Cd5P2I4(111) (Cm, monoclinic) / r2SCAN+rVV10 / surface energy: 0.3 J/m²
NaTlAl2(CN2)4 (P21212, orthorhombic) / r2SCAN / incompressibility: 98 GPa
Na2BiSbSe4 (P21/m, monoclinic) / r2SCAN / static dielectric constant ε_0: 67
Ti2TcFe (Fm-3m) / r2SCAN / shear modulus: 78 GPa / Young's modulus: 203 GPa
LaAuGe (P63mc, hexagonal), element: Au / r2SCAN, harmonic / square root of the one-axis MSD of gold atoms at 298 K calculated with the r²SCAN functional: 0.096 Å
SnS2 (P-3m1) / HSE06 / computed E_g: 2.5 eV; vs lab value: band gap = 2.21 eV (CdI2 type, indirect, optical absorption)
SnF3 (P42/mcm, tetragonal) / HSE06 / computed E_g: 4.0 eV
La2CuSbS5 (Pnma) / r2SCAN+rVV10 / shear modulus: 25 GPa / Young's modulus: 67 GPa
ThPtSi3(100) (I4mm, tetragonal) / r2SCAN / surface energy: 1.1 J/m²
Mg2Ti3O8 (P-1, triclinic), gap: G0W0, wavelength: 589, thickness: 500 / r2SCAN with independent particles and G0W0's gap / difference in optical absorption threshold between polarizations: 0.08 eV / abs. coeff. (589 nm): 0.00 per μm / theoretical maximum solar cell efficiency for a film 500 nm thick: 0.0 % / independent-particle electronic dielectric constant: 4.17 / V-number: 34.2
Na2LiTaNb2O6 (P3m1, trigonal) / r2SCAN / shear modulus: 110 GPa / Young's modulus: 270 GPa
Cd4OS3 (Pmn21, orthorhombic) / HSE06 / computed E_g: 1.8 eV
antimonselite (Sb2Se3) / HSE06 / HSE06 minimum same-k energy spacing from the lowest conduction band to the next near the conduction band minimum (up to 5 eV): 0.00 eV / maximum HSE06 carrier effective mass (electron or hole, any direction): 3.46 m_0
B2OS2 (P63/mmc, hexagonal), temperature: 300 / Boltzmann equation in r2SCAN+rVV10 / average lattice thermal conductivity at 300 K from the Boltzmann transport equation with r2SCAN: 51.68 W/mK / r2SCAN+vdW average phonon linewidth-to-frequency ratio at 300 K: 1.0 % / wave-like tunneling fraction of the lattice thermal conductivity at 300 K from the Boltzmann transport equation with r2SCAN: 0.00 %
PtSnS4 (R-3m, rhombohedral) / r2SCAN+rVV10 / V/N: 21 Å3/atom
Ti4Ge2N7 (R3m, rhombohedral) / r2SCAN / shear modulus: 107 GPa / Young's modulus: 266 GPa